Compound & Method & Shortest C–Ru bond length between adsorbate and surface [Å] & r_max(C–C), adsorbate-internal bonds [Å] \\
\hline
CH₃C(CH₃)CHC(CH₃)CH₃/Ru(101̄5) & rev-vdW-DF2 & 2.14 & 1.52 \\